Simulation summary

At the DFT-PBEsol level, platinum cobalt germanide (PtCo2Ge6) in #71 shows a density of 8.804 g/cm³, a mean distance to the nearest neighbour of 2.447 Å, a lattice constant a of 4.023 Å, a lattice constant b of 5.806 Å, a lattice constant c of 12.09 Å and a mean distance from the Ge site to its first shell of neighbours of 2.699 Å.